{"compound": "TiRh₃–6H-SiC(000-1) interface", "method": "r²SCAN", "interfacial energy per unit area (γ_int) [J/m^2]": 0.74}